First-principles data

Within r²SCAN on HSE06 geometries, the complex formed by Mn substituting for Ga and In substituting for Ga in wurtzite gallium mononitride in P63mc, #186 (charge -1, spin 5/2, about Cs symmetry, nucleus: Ga with 4 N at 1.90 to 1.97 Å, 3.17 Å from the atom with the most spin) (remark: the isotropic part lacks core polarization; in a test radical the isotropic part was over 25% off the all-electron value) is found to have an isotropic ⁶⁹Ga hyperfine coupling a of 9.59 MHz and an axial ⁶⁹Ga hyperfine coupling b (A∥ = a + 2b) of 0.62 MHz.
An S atom (in F3S, which has no bond to the surface; bonded to 3 F) of reacted SF6 (split into F3S (with no bond to the surface) and 3 × F (on Ga)) on pristine GaAs (110) facet (coverage 0.74 per nm²) was studied in r²SCAN+rVV10 (remark: other products may be lower), where its shortest bond length S-F equals 1.53 Å, its longest bond length S-F equals 1.57 Å and its height above the adsorbate-free surface's top heavy atom equals 1.4 Å.
Within HSE06, polar orthorhombic (Pca21) Hf0.5Zr0.5O2 with Ca on 3.12% of the cation sites and W on 3.12% of the cation sites (stress-free, one quasi-random Hf15Zr15CaWO64 cell, single domain, axis 1 the long one and 3 along the polarization as counted from fluorite) (remark: not checked against measurements) is found to have a piezoelectric constant e33 of -1.52 C/m², a piezoelectric constant e31 of -2.60 C/m², a piezoelectric constant e32 of -1.74 C/m², a piezoelectric constant e15 of -0.41 C/m² and a piezoelectric constant e24 of 0.56 C/m².
Within r²SCAN with HSE06 band edges, the Pd interstitial in ordered Hf0.5Zr0.5O2 in P21, #4 (an ordered alloy) (remark: a lower state may be missing; such peaks were too low in GaN) is found to have an emission peak if radiative (electron capture at charge +1) of 1.60 eV.